Task: estimate the DFT-r2SCAN result for cubic Ru [Fm-3m] (shear plane (111), shear direction [-1-12], remaining stresses zero).
Answer: stiffness of the softest long-wavelength acoustic wave (at 7% shear strain) 120.8 GPa

Q: What does DFT-r2SCAN give for cubic CdTe [F-43m] (uniaxial strain ⊥ (110), zero transverse strain)?
A: The stiffness of the softest long-wavelength acoustic wave (at 12% tensile strain) is 7.9 GPa and the stiffness of the softest long-wavelength acoustic wave (at 15% tensile strain) is 7.0 GPa.

Q: What does DFT-r2SCAN give for cubic RuSi [Pm-3m] (shear plane (123), shear direction [-1-11], remaining stresses zero)?
A: The stiffness of the softest long-wavelength acoustic wave (at 10.5% shear strain) is 69.6 GPa and the stiffness of the softest long-wavelength acoustic wave (at 14% shear strain) is 49.0 GPa.

Q: What does DFT-r2SCAN give for AuSn [P63/mmc] (NiAs-type structure, in tension along [0001], other stresses relaxed)?
A: The stiffness of the softest long-wavelength acoustic wave (at 6.2% tensile strain) is 4.3 GPa.

Q: What does DFT-r2SCAN give for orthorhombic IrSi [Pnma] (MnP-type, b < a < c, (101)[010] shear, all other stress components relaxed)?
A: The stiffness of the softest long-wavelength acoustic wave (at 10.5% shear strain) is 29.4 GPa and the stiffness of the softest long-wavelength acoustic wave (at 14% shear strain) is 11.6 GPa.

Task: estimate the DFT-r2SCAN result for hexagonal SiC [P6₃mc] (6H, relaxed (pure) shear in the (0001)[1-100] system).
Answer: stiffness of the softest long-wavelength acoustic wave (at 24.5% shear strain) 50.4 GPa

Q: What does DFT-r2SCAN give for cubic ZrC [Fm-3m] (shear plane (111), shear direction [11-2], remaining stresses zero)?
A: The stiffness of the softest long-wavelength acoustic wave (at 14% shear strain) is 107.6 GPa.

Q: What does DFT-r2SCAN give for cubic ScAl₃ [Pm-3m] (L1₂ structure, superimposed hydrostatic pressure of 4 GPa, [100] tension, other stresses relaxed, stress and strain relative to the pressurized cell)?
A: The stiffness of the softest long-wavelength acoustic wave (at 10% tensile strain) is 26.2 GPa and the stiffness of the softest long-wavelength acoustic wave (at 12.5% tensile strain) is 2.0 GPa.

Task: estimate the DFT-r2SCAN result for cubic AlAs [F-43m] ((111)[11-2] shear superimposed on a constant hydrostatic tensile stress of 2 GPa, other stress components relaxed, stress and strain relative to the hydrostatic state).
Answer: stiffness of the softest long-wavelength acoustic wave (at 38.5% shear strain) 4.1 GPa

Q: What does DFT-r2SCAN give for cubic Ni₃Si [Pm-3m] (L1₂, (111) plane, [11-2] shear direction, other stresses zero) (remark: past the first instability in r2SCAN)?
A: The stiffness of the softest long-wavelength acoustic wave (at 7% shear strain) is 60.8 GPa and the stiffness of the softest long-wavelength acoustic wave (at 14% shear strain) is 14.7 GPa.

Q: What does DFT-r2SCAN give for cubic Al₂Pt [Fm-3m] (CaF2-type lattice under a superposed hydrostatic pressure of 4 GPa, sheared in the (001) plane in the [110] direction, other stresses relaxed, referenced to the compressed state)?
A: The stiffness of the softest long-wavelength acoustic wave (at 7% shear strain) is 18.5 GPa.

Q: What does r2SCAN+rVV10 give for hexagonal WSe₂ [P6₃/mmc] (2H, relaxed (pure) shear in the (10-10)[-12-10] system)?
A: The stiffness of the softest long-wavelength acoustic wave (at 17.5% shear strain) is -0.9 GPa.

Q: What does DFT-r2SCAN give for hexagonal CdSe [P6₃mc] (WZ, [2-1-10] tension, other σij = 0)?
A: The stiffness of the softest long-wavelength acoustic wave (at 20% tensile strain) is 2.8 GPa.

Q: What does DFT-PBEsol give for hexagonal Co [P6₃/mmc] (shear plane (11-20), shear direction [0001], remaining stresses zero) (remark: past the first instability in PBEsol)?
A: The stiffness of the softest long-wavelength acoustic wave (at 12.2% shear strain) is -67.7 GPa and the stiffness of the softest long-wavelength acoustic wave (at 14% shear strain) is -365.7 GPa.

Q: What does DFT-r2SCAN give for cubic GaSb [F-43m] (uniaxial strain ⊥ (110), zero transverse strain)?
A: The stiffness of the softest long-wavelength acoustic wave (at 21% tensile strain) is 7.7 GPa.

Q: What does DFT-r2SCAN give for cubic CoSi₂ [Fm-3m] (CaF2-type, under uniaxial tensile stress along [211]) (remark: past the first instability in r2SCAN)?
A: The stiffness of the softest long-wavelength acoustic wave (at 10% tensile strain) is 30.8 GPa, the stiffness of the softest long-wavelength acoustic wave (at 11.2% tensile strain) is 6.1 GPa, the stiffness of the softest long-wavelength acoustic wave (at 13.8% tensile strain) is 34.0 GPa and the stiffness of the softest long-wavelength acoustic wave (at 22.5% tensile strain) is 23.0 GPa.

Q: What does DFT-r2SCAN give for cubic Rh [Fm-3m] (tensile loading in the [211] direction, uniaxial stress state) (remark: run without spin, though a magnetic state lies lower at the highest stress)?
A: The stiffness of the softest long-wavelength acoustic wave (at 7.5% tensile strain) is 59.9 GPa.